DFT results

[WC] RuRhAl2, (110) film, about 10 Å thick, with Ti for the outermost Al: electronic DOS in a window of about ±0.2 eV centered on the Fermi energy = 0.651 states/eV per atom
[PBEsol] Ta-W-Mo compound Ta2WMo2 (C2/m): electronic DOS in a window of about ±0.2 eV centered on the Fermi energy = 0.524 states/eV per atom